Compound	Functional	Remark	Result
gas-phase reaction (CH3)2NNH2 → CH3NCH2 + NH3	optB88-vdW//PBE0-D3(BJ)	not checked against measurements	reaction enthalpy at 298 K -43.9 kJ mol⁻¹
the gas-phase reaction GaH2(vinyl) → GaH + C2H4	PBE0-D3(BJ)	not checked against measurements	reaction enthalpy at 298 K 64.1 kJ mol⁻¹; ΔS_rxn at 298 K and 1 bar 122 J/(mol K)
gas-phase reaction Sn(iPr)(NMe2)3 + NH3 → Sn(NH2)(NMe2)3 + C3H8	ωB97M(2)//PBE0-D3(BJ)	not checked against measurements	reaction enthalpy at 298 K -22.5 kJ mol⁻¹
the gas-phase ligand exchange IrCl3 + Zn(C2H5)2 → Ir(C2H5)Cl2 + Zn(C2H5)Cl	r2SCAN-D4//ωB97X-D3(BJ)	not checked against measurements; a species has a lower, rearranged form; strong spin-orbit coupling is left out	enthalpy of reaction at 298 K -173.9 kJ mol⁻¹
gas-phase reaction Hf(OMe)3(OtBu) → Hf(OH)(OMe)3 + Me2C=CH2	ωB97M(2)//PBE0-D3(BJ)	not checked against measurements	reaction enthalpy at 298 K 75.5 kJ mol⁻¹
the gas-phase silylation TaI5 + SiH4 → Ta(SiH3)I4 + HI	r2SCAN-D4//ωB97X-D3(BJ)	not checked against measurements	enthalpy of reaction at 298 K 102.7 kJ mol⁻¹
gas-phase reaction HfCl3(OMe) → HfHCl3 + HCHO	ωB97M-V//PBE0-D3(BJ)	not checked against measurements	reaction enthalpy at 298 K 285.1 kJ mol⁻¹; free energy change ΔG for the reaction at 298 K, 1 bar 240 kJ mol⁻¹; free energy change ΔG for the reaction at 500 K, 1 bar 207 kJ mol⁻¹; free energy change ΔG for the reaction at 700 K, 1 bar 173 kJ mol⁻¹
the gas-phase addition MoO2Cl2 + N2H4 → MoO(NH2NH)(OH)Cl2	ωB97M-V//ωB97X-D3(BJ)	not checked against measurements	enthalpy of reaction at 298 K -31.8 kJ mol⁻¹; Gibbs free energy change for the reaction at 100 °C and 1 bar 34.6 kJ mol⁻¹; Gibbs free energy change for the reaction at 200 °C and 1 bar 52.2 kJ mol⁻¹; Gibbs free energy change for the reaction at 300 °C and 1 bar 69.6 kJ mol⁻¹; Gibbs free energy change for the reaction at 400 °C and 1 bar 86.7 kJ mol⁻¹
gas-phase reaction Si(nPr)(OMe)3 → SiH(OMe)3 + propene	CCSD(T)//PBE0-D3(BJ)	not checked against measurements	reaction enthalpy at 298 K 121.9 kJ mol⁻¹
the gas-phase reaction AlMe3 + HF → AlMe2F + CH4	ωB97M(2)//PBE0-D3(BJ)	-	reaction enthalpy at 298 K -196.8 kJ mol⁻¹
gas-phase abstraction Ti(N(CH3)2)4 + CH3 → Ti(CH3NCH2)(N(CH3)2)3 + CH4	ωB97M-V//ωB97X-D3(BJ)	this method missed its lab check on transition metals' reaction enthalpies	enthalpy of reaction at 298 K -76.5 kJ mol⁻¹; Gibbs free energy change for the reaction at 100 °C and 1 bar -79.2 kJ mol⁻¹; Gibbs free energy change for the reaction at 200 °C and 1 bar -79.4 kJ mol⁻¹; Gibbs free energy change for the reaction at 300 °C and 1 bar -79.5 kJ mol⁻¹; Gibbs free energy change for the reaction at 400 °C and 1 bar -79.4 kJ mol⁻¹
gas-phase oxidative-addition pathway from PtCl2(CO)2 + CH3CH2I to Pt(C2H5)Cl2I(CO)2	ωB97M-V//ωB97X-D3(BJ)	this method missed its lab check on transition metals' reaction enthalpies	enthalpy of reaction at 298 K 51.8 kJ mol⁻¹; Gibbs free energy change for the reaction at 100 °C and 1 bar 115.5 kJ mol⁻¹; Gibbs free energy change for the reaction at 200 °C and 1 bar 133.3 kJ mol⁻¹; Gibbs free energy change for the reaction at 300 °C and 1 bar 150.9 kJ mol⁻¹; Gibbs free energy change for the reaction at 400 °C and 1 bar 168.4 kJ mol⁻¹